Simulation summary

hexagonal DyAgGe [No. 189] / r²SCAN / real permittivity ε′ at 633 nm: 8.7 / imaginary part of the dielectric constant at a wavelength of 633 nm: 18
orthorhombic Hf₂O(PO₄)₂ (hafnium oxide phosphate) [No. 64] / r²SCAN with spin–orbit coupling / E_g (r2SCAN+SOC): 5.52 eV